{"compound": "CuAl2-type NiTa2", "system": "Ti-on-Ni substitution, site fraction 1/8", "method": "r²SCAN", "substitution energy [eV]": 1.97}
{"compound": "MnAsSe4", "system": "neutral Mn vacancy in a sheet, 36-atom cell", "method": "HSE", "workfunction [eV]": 5.75}
{"compound": "full-Heusler Co2MnSi", "system": "Ca-on-Mn substitution, site fraction 1/8", "method": "GGA-PBEsol", "density of electronic states g(E) within roughly 0.4 eV on either side of the Fermi level [states/eV per atom]": 0.401, "spin polarisation near the Fermi level [%]": 62.88, "M_tot per cell [μB]": 35, "maximum atom-resolved spin moment [μB]": 2.957}
{"compound": "GaCeO3", "space_group": "Pnma", "method": "GGA-PBEsol", "formation energy per atom [eV/atom]": -2.62}
{"compound": "H-phase AlTi2N (10-10) surface", "system": "12.8 Å thin film", "method": "HSE", "computed bandgap energy [eV]": 0.00, "lab value": "bulk AlTi2N (MAX phase, P63/mmc): band gap = 0 eV (a metal, no gap)"}
{"compound": "FeIrGa", "space_group": "P-62m", "system": "(10-10) surface, 10.3 Å film", "method": "PET-OMat-S (machine-learned potential)", "specific surface energy [J m-2]": 1.72}
{"compound": "Rb2GeCl4Br2", "space_group": "I4/mmm", "system": "neutral Ge vacancy, 36-atom cell, from the pure elements", "method": "r²SCAN", "E_f [eV]": 6.85}
{"compound": "gamma-Ni31Si12", "system": "neutral missing Ni atom (site 2 of 8), 43-atom cell, Si-rich growth conditions", "method": "r²SCAN", "E_f [eV]": 0.60}